At the CCSD(T)//PBE0-D3(BJ) level, the gas-phase reaction ZnH(OtBu) → ZnH(OH) + Me2C=CH2 (remark: not checked against measurements) shows a reaction enthalpy at 298 K of 63.0 kJ mol⁻¹. At the ωB97M-V//PBE0-D3(BJ) level, the gas-phase reaction WMe6 + H2O → WMe5(OH) + CH4 (remark: not checked against measurements) shows a reaction enthalpy at 298 K of -135.9 kJ mol⁻¹, a ΔGr at 298 K and 1 bar of -135 kJ mol⁻¹, a ΔGr at 500 K and 1 bar of -134 kJ mol⁻¹ and a ΔGr at 700 K and 1 bar of -133 kJ mol⁻¹. According to PBE0-D3(BJ), the gas-phase reaction Zr(N(CH3)2)4 → Zr(N(CH3)2)3(CH3N) + CH3 (remark: not checked against measurements) has a reaction enthalpy at 298 K of 334.6 kJ mol⁻¹ and a ΔrS at 298 K, 1 bar of 172 J/(mol K). At the ωB97M-V//PBE0-D3(BJ) level, the gas-phase reaction SiH2Br2 + HF → SiHFBr2 + H2 shows a reaction enthalpy at 298 K of -125.8 kJ mol⁻¹, a ΔGr at 298 K and 1 bar of -120 kJ mol⁻¹, a ΔGr at 500 K and 1 bar of -117 kJ mol⁻¹ and a ΔGr at 700 K and 1 bar of -114 kJ mol⁻¹. At the ωB97M-V//PBE0-D3(BJ) level, the gas-phase reaction Al(CH3)BrCl → AlCl + CH3Br (remark: not checked against measurements) shows a reaction enthalpy at 298 K of 274.1 kJ mol⁻¹. According to ωB97M(2)//PBE0-D3(BJ), the gas-phase reaction Ga(OMe)3 + H2O → Ga(OH)(OMe)2 + MeOH (remark: not checked against measurements) has a reaction enthalpy at 298 K of -2.5 kJ mol⁻¹. At the PBE0-D3(BJ) level, the gas-phase reaction AlH(CH3)Cl → AlCl + CH4 (remark: not checked against measurements) shows a reaction enthalpy at 298 K of 63.0 kJ mol⁻¹ and a ΔrS at 298 K, 1 bar of 102 J/(mol K). At the r2SCAN+rVV10//PBE0-D3(BJ) level, the gas-phase reaction Co(tmeda)Cl2 → CoCl2 + tmeda (tmeda: tetramethylethylenediamine) (remark: not checked against measurements) shows a reaction enthalpy at 298 K of 214.7 kJ mol⁻¹. At the r2SCAN-D4//PBE0-D3(BJ) level, the gas-phase reaction AsH2(OH) → AsH + H2O (remark: not checked against measurements) shows a reaction enthalpy at 298 K of 120.7 kJ mol⁻¹. At the PBE0-D3(BJ)//ωB97X-D3(BJ) level, the gas-phase reaction MoF6 + Si(NH2)4 → Mo(NHSi(NH2)3)F5 + HF (second reactant: a molecular model of an amino group; surface modeled: silicon nitride) (remark: not checked against measurements) shows an enthalpy of reaction at 298 K of 2.2 kJ mol⁻¹. According to r2SCAN-D4//ωB97X-D3(BJ), the gas-phase ligand exchange Ti(N(CH3)2)3Cp + AlH3 → TiH(N(CH3)2)2Cp + AlH2(N(CH3)2) (remark: not checked against measurements) has an enthalpy of reaction at 298 K of -20.6 kJ mol⁻¹. At the ωB97M-V//ωB97X-D3(BJ) level, the gas-phase oxidative addition RhCl(PF3)2 + H2O → RhH(OH)Cl(PF3)2 (remark: this method missed its lab check on transition metals' reaction enthalpies; a species has a lower, rearranged form) shows an enthalpy of reaction at 298 K of 23.1 kJ mol⁻¹, a reaction Gibbs free energy (T = 100 °C, p = 1 bar) of 78.3 kJ mol⁻¹, a reaction Gibbs free energy (T = 200 °C, p = 1 bar) of 93.1 kJ mol⁻¹, a reaction Gibbs free energy (T = 300 °C, p = 1 bar) of 107.7 kJ mol⁻¹ and a reaction Gibbs free energy (T = 400 °C, p = 1 bar) of 122.0 kJ mol⁻¹. According to ωB97M-V//ωB97X-D3(BJ), NiCl2 + Si2H6 → NiHCl + SiH3SiH2Cl (gas-phase ligand exchange) (remark: not checked against measurements) has an enthalpy of reaction at 298 K of 55.8 kJ mol⁻¹, a reaction Gibbs free energy (T = 100 °C, p = 1 bar) of 43.8 kJ mol⁻¹, a reaction Gibbs free energy (T = 200 °C, p = 1 bar) of 40.2 kJ mol⁻¹, a reaction Gibbs free energy (T = 300 °C, p = 1 bar) of 36.5 kJ mol⁻¹ and a reaction Gibbs free energy (T = 400 °C, p = 1 bar) of 32.8 kJ mol⁻¹. At the ωB97M-V//ωB97X-D3(BJ) level, the gas-phase protolysis MoH2Cp2 + CH3OH → MoH(CH3O)Cp2 + H2 (remark: this method missed its lab check on transition metals' reaction enthalpies) shows an enthalpy of reaction at 298 K of 29.1 kJ mol⁻¹, a reaction Gibbs free energy (T = 100 °C, p = 1 bar) of 47.6 kJ mol⁻¹, a reaction Gibbs free energy (T = 200 °C, p = 1 bar) of 52.5 kJ mol⁻¹, a reaction Gibbs free energy (T = 300 °C, p = 1 bar) of 57.0 kJ mol⁻¹ and a reaction Gibbs free energy (T = 400 °C, p = 1 bar) of 61.3 kJ mol⁻¹. At the PW6B95-D3(BJ)//ωB97X-D3(BJ) level, the gas-phase reaction SiCl(CH3)3 + SiH(OSiH3)3 → Si(CH3)3(Si(OSiH3)3) + HCl (second reactant: a molecular model of a hydride; surface modeled: silica) (remark: not checked against measurements) shows an enthalpy of reaction at 298 K of 122.1 kJ mol⁻¹. According to ωB97M(2)//PBE0-D3(BJ), the gas-phase reaction WOBr4 → WOBr3 + Br (remark: not checked against measurements) has a reaction enthalpy at 298 K of 208.7 kJ mol⁻¹.